TiWMn$_2$ (space group P4/mmm) by r2SCAN meta-GGA -> energy above the hull (EAH) 44 meV per atom
a-Sc$_{0.8}$Ga$_{0.2}$O$_{1.5}$/GaN insulator-semiconductor interface by r2SCAN meta-GGA (remark: a learned potential made the glass) -> density of the dielectric 3.927 g cm⁻³, optical dielectric constant of the insulator 4.002
BaV2TeO8 (space group P21/c), Mo on V's site, site 4e at 0.49 0.16 0.41 by r²SCAN with HSE06 band edges -> (+1/0) thermodynamic transition level above the valence band edge 2.65 eV, (+1/0) thermodynamic transition level below the conduction band edge 1.23 eV
Sr$_3$BiN (space group Pm$\bar{3}$m), N self-interstitial by DD-RSH-CAM -> (+1/0) thermodynamic transition level above the valence band edge 0.71 eV, (+1/0) thermodynamic transition level below the conduction band edge 0.25 eV, (0/−1) thermodynamic transition level above the valence band edge 0.88 eV, (0/−1) thermodynamic transition level below the conduction band edge 0.08 eV